Simulation summary

* Ac4N2Te3 (C2/m, monoclinic): DFT (PBEsol) frequency of the lowest Γ-point optical mode (negative values denote imaginary frequencies) 51.97 cm-1
* ordered Si0.5Sn0.5 (P-6m2, hexagonal), under 2 GPa pressure: DFT (r2SCAN) (remark: without LO-TO splitting) highest-frequency Γ mode without LO–TO splitting 458 cm-1
* AlB2-type ZrB2 (P6/mmm, hexagonal), +1% (10-10) biaxial strain: hybrid DFT (HSE06) (remark: without LO-TO splitting) highest-frequency Γ mode without LO–TO splitting 806 cm-1
* Sc2HfSe4 (Cmmm, orthorhombic): DFT (PBEsol) bulk modulus B 69 GPa
* Sn2Sb2Se5 (Cm): DFT (r2SCAN) mean nearest-neighbour (NN) distance of selenium for a coordination number of 4 2.898 Å
* HfZrTa2N2 (Imma, orthorhombic): DFT (r2SCAN) electronic DOS in a window of about ±0.4 eV centered on the Fermi energy 0.426 states/eV per atom, maximum phonon frequency at Γ (simulation cell) 582.1 cm-1, ΔE_mix vs. P4/nmm ZrTaN and P4/nmm HfTaN 1.270 meV/atom
* WZr2TiN2 (Amm2, orthorhombic): LAK (remark: doubtful: it includes the strain energy of another functional's geometry) ΔHf -0.98 eV per atom
* SrSn2TeS2 (C2, monoclinic): DFT (LDA) volume per atom 27.1 Å³/atom